DFT results

the aqueous conversion of [VO2Cl(H2O)3] (octahedral, singlet) to [VOCl(OH)2] (tetrahedral, singlet), balanced by liquid water by ωB97M-V/SMD//B3LYP-D4 with 12 explicit outer waters and a learned potential's vibrations (remark: not checked against measurements; unsure by about 10 kJ/mol) -> standard ΔG at 25 °C 3.0 kJ/mol
a-InGaZnO4, O atom (bonded to 2 Ga and 2 Zn; to 1 Ga and 2 Zn without the defect; 2.97 Å from the defect) at interstitial H (charge -1; as H on metal; nearest metals Zn at 1.7 Å, Zn at 1.8 Å, Ga at 3.0 Å, Ga at 3.0 Å and Zn at 3.2 Å) by r2SCAN (remark: such values missed their lab check; a learned potential made the glass; usually not the lowest form at this charge) -> ¹⁷O quadrupolar coupling constant C_Q -3.39 MHz, asymmetry parameter η of the electric field gradient tensor 0.25